r2SCAN+rVV10 gives the (101) surface of AgCuCdSiTe4 (I-4) (ending in half a plane of Cd over Te, from the bulk band edges) an electron affinity of 4.4 eV.
r2SCAN+U predicts that a (001)-oriented surface of monoclinic Cu₂CoSiO₅ (#12) (top layer O, then 2 Cu, from the bulk band edges) has an electron affinity of 4.6 eV.
DFT (r2SCAN) predicts that a (101̄)-oriented surface of triclinic NaPTeO₅ (#2) (top layer Na, then O, from the bulk band edges) has an electron affinity of 0.7 eV.
hybrid DFT (HSE06) gives the (011) surface of TlFe2S2 (Cmcm) (ending in S over S and Tl2Fe4, from the bulk band edges) an electron affinity of 3.1 eV.
hybrid DFT (HSE06) predicts that a (001)-oriented surface of monoclinic CsTi₂Cl₇ (#11) (top layer CsCl₃, then Ti₂Cl, from the bulk band edges) has an electron affinity of 3.6 eV.
hybrid DFT (HSE06) gives the (21-34) surface of LuBi3O6 (R-3) (ending in O over O and Bi2O, from the bulk band edges) an electron affinity of 1.7 eV.
hybrid DFT (HSE06) gives a (310)-oriented surface of orthorhombic Bi₂TiO₅ (#36) (top layer O, then O, from the bulk band edges) an electron affinity of 3.8 eV.
DFT (r2SCAN) predicts that the (010) surface of FeAs2 (Pnnm) (ending in As over Fe, from the bulk band edges) has an electron affinity of 5.0 eV.